compound & symmetry & case & lab value & method & remark & calculated bandgap [eV] \\
\hline
D022 Al$_3$V & - & uniaxially strained by -2.4% along [110], zero transverse strain & - & DFT (PBEsol) & - & 0.00 \\
chalcopyrite CuGaSe$_2$ & I-42d & - & band gap = 1.67 eV (chalcopyrite) & DFT (PBEsol) & doubtful: the gap is so narrow that the bands may be crossed or inverted & 0.14 \\
Cu$_3$In$_2$O$_6$Y & C2/m & - & - & DFT-LDA & - & 1.09 \\
PbS & P63/mmc & - & PbS (Fm-3m): band gap = 0.4 eV (bulk) & HSE06@PBE & - & 1.89 \\
wurtzite AlN & P6$_3$mc & uniaxially strained by +2.4% along [1-100], zero transverse strain & unstrained AlN (hexagonal, P63mc): band gap = 6.28 eV (0 K) & PBEsol0 & - & 5.92 \\
beta-MgPd3 & Pm-3m & on the lattice of TiPd3 & - & DFT (PBE) & - & 0.00 \\
InAl2P3 & P3m1 & on the lattice of GaAl2P3 & - & r2SCAN+D3(BJ) & - & 1.30 \\
alpha-BeO & - & - & band gap = 10.6 eV & GW (G0W0@PBE) & - & 10.38 \\
InAl3P4 & P-4m2 & - & - & DFT-LDA & - & 1.42 \\
zinc-blende GaP & F-43m & - & band gap = 2.24 eV (sphalerite, 298 K) & HSE06 hybrid DFT & - & 2.25 \\
BInN$_2$ & P-4m2 & -0.5% equibiaxial strain in (001) & - & AM05 & - & 0.84 \\
antifluorite Na$_2$Te & - & -1.6% strain applied along the [110] axis & - & HSE06@PBE & - & 2.82 \\
cubic CaF$_2$ & - & -2% equibiaxial strain in (001) & unstrained CaF2 (Fm-3m): band gap = 11.8 eV (indirect) & DFT (PBE) & - & 7.19 \\
rock-salt NaF & Fm-3m & +1% uniaxial strain along [111] & unstrained NaF (NaCl structure, Fm-3m): band gap = 11.6 eV & GW (G0W0@PBE) & - & 10.52 \\
CsCl-type LuMg & - & - & - & LDA+SOC & - & 0.00 \\
OSSr$_2$ & P4/mmm & - & - & HSE06@PBE & - & 3.71 \\